Simulation summary

AgNiW2O8 (C2/c) by r2SCAN → highest spin moment of any atom 1.690 μB